Computed values

Compound  Space group  System  Functional  Surface energy [J/m2]
(001) MgNiO3 surface  Pnma, No. 62  7.3 Å film  r2SCAN  1.7
(001) Mg8In3 surface  C2/m, No. 12  11.1 Å film  PBEsol  0.8